We ran PET-OMat-S (machine-learned potential) on Ni$_{2}$IrGe$_{4}$ (R-3m) and found that its bulk modulus B is 131 GPa.